- bare GaN(10-10), C atom (in C2H5S; bonded to 2 H, C and S) of reacted EtSH (split into C2H5S (on Ga) and H (on N)), coverage 1.01 per nm²: r2SCAN ΔSCF on r2SCAN+rVV10 geometries (remark: not checked against measurements; other products may be lower) core-level C 1s binding-energy shift (relative to C bonded to 2 H, C and S in gaseous EtSH) -1.75 eV, initial-state part of the C 1s shift (relative to C bonded to 2 H, C and S in gaseous EtSH) -0.13 eV, final-state (screening) part of the C 1s shift (relative to C bonded to 2 H, C and S in gaseous EtSH) -1.62 eV
- an isolated pair of neutral Mn and Sr atoms, lowest electronic state found, relative to the separate atoms: scalar-relativistic MP2 (remark: not checked against measurements; less sure, as one determinant describes the pair poorly) energy relative to the separated atoms at R = 2 Å 4.899 eV, energy relative to the separated atoms at R = 2.2 Å 3.693 eV, energy relative to the separated atoms at R = 2.4 Å 2.634 eV, energy relative to the separated atoms at R = 2.6 Å 1.738 eV
- low-density non-crystalline InGaZnO₄ (mass density 5.53 g/cm³), Ga atom (bonded to 4 O; 3.74 Å from the defect) at an O vacancy (charge 0; the missing O was bonded to 1 In, 2 Ga and 1 Zn; nearest metals Zn at 1.5 Å, Ga at 1.7 Å, Ga at 2.3 Å, In at 2.4 Å and Ga at 3.7 Å): LAK on r2SCAN geometries (remark: such values missed their lab check; a learned potential made the glass) C_Q(⁷¹Ga) 21.1 MHz
- CsCl-type RhAl(110) + 4.0 O/nm² (random deposition, annealed), average of 2 samples, 100 Å² surface supercell: r2SCAN + Boltzmann transport (remark: this method missed its lab check on pure metals; a wider cell would probably scatter more) diffusivity of surface scattering, 1 - p (0 if perfectly specular) 0.509, direction-averaged (ρ − ρ_bulk)·d per surface of a thick film 14.42 μΩ cm nm, surface-scattering contribution to the resistivity–thickness product per surface, thick-film limit, current along [001] 19.35 μΩ cm nm, surface-scattering contribution to the resistivity–thickness product per surface, thick-film limit, current along [11̄0] 9.47 μΩ cm nm